Computed values

KGeBr3 [R3c] / perturbation theory for the dielectric response (r2SCAN) / optical dielectric constant entering the Fröhlich polaron model: 4.21
Li2CdI4 [I-42m] / perturbation theory for the dielectric response (r2SCAN) / optical dielectric constant entering the Fröhlich polaron model: 3.57